Formula & Symmetry & Case & Method & Remark & Energy of formation [eV/atom] \\
\hline
Al4Ru6TiW & Pmmm & 1 + 1 superlattice & optB88-vdW & doubtful: it includes the strain energy of another functional's geometry & -0.62 \\